Ac3AsSe2 [#71] was studied in r²SCAN, where its electrical resistivity of a square nanowire 8 nm wide at room temperature (r2SCAN) equals 34.0 uOhm cm.
Within r2SCAN+rVV10, WTe2 [P63/mmc] (temperature: 300) is found to have a LTC in the direction of easiest heat flow at room temperature from the phonon Boltzmann equation at the r2SCAN level of 26.17 W m-1 K-1, a r2SCAN-BTE orientationally averaged lattice thermal conductivity at room temperature in the isotopically pure limit of 18.75 W m-1 K-1, a r2SCAN BTE 4ph share of heat-carrying phonon scattering at room temperature of 3.6 %, a phonon mean free path at which the normalized cumulative κ_L reaches 0.5 (BTE with r2SCAN, T = 300 K) of 121.2 nm, a lattice thermal conductivity along the a axis at room temperature from the Boltzmann transport equation with r2SCAN of 26.17 W m-1 K-1 and a b-axis lattice thermal conductivity at room temperature from the Boltzmann transport equation with r2SCAN of 26.17 W m-1 K-1.